Simulation summary

Crystal & Symmetry & Functional & Remark & Mean electron effective mass [m_e] \\
\hline
Al8P5As3 & Pm & r2SCAN & doubtful & 0.31 \\